CaCo4Sn4Ge2 (calcium cobalt tin germanide) (space group I-42m) was studied in DFT (r2SCAN) (remark: metallic, and in good metals electrons carry most of the heat), where its bulk over shear modulus equals 1.91, its longitudinal sound speed equals 5.01 km/s, its transverse sound speed equals 2.78 km/s, its mean sound speed equals 3.10 km/s, its Debye temperature equals 356 K and its minimum lattice thermal conductivity equals 0.88 W/(m K).